[HSE06@PBE] ordered GaTe₀.₅Se₀.₅ in R3m, no. 160, nanosheet, 1-layer (remark: doubtful): ionization potential (IP) = 5.80 eV